Computed values

* CaTl2O4 (Cmcm), Cd substituting for Ca, 1 in 6: MACE-MPA-0 (machine-learned potential) substitution energy E_sub 4.3 eV
* TaMo₇ intermetallic (R3̄m), substitutional vanadium impurity at the molybdenum site (site 2 of 4), site fraction 1/28: HSE06 substitution energy E_sub -0.3 eV
* MgCo intermetallic (Fd3̄m), substitutional copper impurity at the cobalt site (site 1 of 2), site fraction 1/12: HSE06 (remark: doubtful: the cells may differ in a second way, such as a distortion that only some of them made, so their differences needn't come from the stated change) substitution energy E_sub -1.1 eV
* barium yttrium indium selenide Ba₂YInSe₅ (P2₁), substitutional arsenic impurity at the selenium site (next to 1 Y), site fraction 1/20: HSE06 substitution energy E_sub 2.8 eV
* Ca₃LaPd₄ intermetallic (P4/mmm), substitutional strontium impurity at the lanthanum site, site fraction 1/4: r2SCAN+SOC (remark: doubtful: it includes the strain energy of another functional's geometry) substitution energy E_sub 0.5 eV
* La₂Ag₄InGa₃ intermetallic (P4̄m2), substitutional silicon impurity at the indium site, site fraction 1/4: HSE06 (remark: doubtful: it includes the strain energy of another functional's geometry) substitution energy E_sub 0.2 eV
* lithium uranium nitride Li₂UN₂ (P3̄m1), substitutional phosphorus impurity at the nitrogen site, site fraction 1/18: r²SCAN substitution energy E_sub 1.5 eV
* TiCoAl (I4mm), Nb substituting for Ti, 1 in 9: HSE06 (remark: doubtful: it includes the strain energy of another functional's geometry) substitution energy E_sub 0.2 eV
* TiNb3C2P2 (P3m1), S substituting for P (next to 3 Nb and 3 Ti), 1 in 8: SevenNet-0 (machine-learned potential) substitution energy E_sub -0.5 eV
* Ba₂ZnNAs (P2₁/m), substitutional copper impurity at the zinc site, site fraction 1/8: r²SCAN (remark: doubtful) substitution energy E_sub 1.0 eV
* cobalt nickel silicide CoNiSi (Pnma), substitutional magnesium impurity at the cobalt site, site fraction 1/8: PET-OMat-S (machine-learned potential) substitution energy E_sub 0.7 eV
* NbV₂ intermetallic (Fd3̄m), substitutional tungsten impurity at the niobium site, site fraction 1/8: rSCAN (remark: doubtful: it includes the strain energy of another functional's geometry) substitution energy E_sub -0.1 eV
* Ca₄Cu intermetallic (Cc), substitutional lithium impurity at the copper site, site fraction 1/6: r2SCAN+rVV10 substitution energy E_sub 0.0 eV
* Pt₂NiZn intermetallic (P4/mmm), substitutional silver impurity at the nickel site, site fraction 1/8: r2SCAN+rVV10 (remark: doubtful: it includes the strain energy of another functional's geometry) substitution energy E_sub -0.2 eV
* Heusler Co₂MnGa (Fm3̄m), substitutional cadmium impurity at the manganese site, site fraction 1/8: r²SCAN substitution energy E_sub 2.1 eV
* hafnium tin oxide HfSn₃O₈ (Cm), substitutional indium impurity at the tin site (site 1 of 3), site fraction 1/9: HSE06 substitution energy E_sub 2.6 eV
* Ruddlesden-Popper Sr₂TiO₄ (I4/mmm), substitutional tantalum impurity at the titanium site, site fraction 1/9: r²SCAN substitution energy E_sub 0.9 eV
* cesium zinc phosphide CsZn₄P₃ (P4/mmm), substitutional strontium impurity at the cesium site, site fraction 1/4: r2SCAN+SOC (remark: doubtful) substitution energy E_sub 0.0 eV
* NaCuCdS2 (P3m1), Ag substituting for Cd, 1 in 9: optB86b-vdW (remark: doubtful: it includes the strain energy of another functional's geometry) substitution energy E_sub 0.7 eV
* Cu₂ZnGeTe₄ (I4̄), substitutional bromine impurity at the tellurium site, site fraction 1/16: PET-MAD-S 1.6 (machine-learned potential) substitution energy E_sub 0.0 eV
* Pt₂Cu intermetallic (P3m1), substitutional silver impurity at the platinum site (site 1 of 4), site fraction 1/24: r²SCAN substitution energy E_sub 0.5 eV
* Sc₂SiTe (R3̄m), substitutional arsenic impurity at the silicon site, site fraction 1/7: LDA (remark: doubtful: it includes the strain energy of another functional's geometry) substitution energy E_sub -1.9 eV
* scandium rhodium carbide ScRh₃C (Pm3̄m), substitutional titanium impurity at the scandium site, site fraction 1/8: r2SCAN+D3(BJ)-ATM (remark: doubtful) substitution energy E_sub 1.5 eV
* γ-Nb₄N₃ (I4/mmm), substitutional chlorine impurity at the nitrogen site (site 1 of 2), site fraction 1/15: SevenNet-0 (machine-learned potential) substitution energy E_sub 2.6 eV